{"compound": "thortveitite (Sc₂Si₂O₇)", "space_group": "C2/m", "system": "(110) face, 15.1 Å film", "method": "CHGNet 0.3.0+D3(BJ) (machine-learned potential)", "surface energy σ [J/m²]": 0.93}
{"compound": "In₃Al₂GaZn₃O₁₂", "space_group": "Cm", "method": "HSE06@PBE", "calculated Eg [eV]": 3.51}
{"compound": "BaPd₂As₂", "space_group": "P2/m", "system": "neutral arsenic vacancy defect, 30-atom cell, from the pure elements", "method": "GGA-PBE", "remark": "doubtful: it includes the strain energy of another functional's geometry", "defect formation enthalpy ΔHf [eV]": 1.23}
{"compound": "NaScZn₄N₄ (100)", "space_group": "P2/m", "system": "11.5 Å film", "method": "PET-OMAD-S (machine-learned potential)", "surface energy σ [J/m²]": 0.73}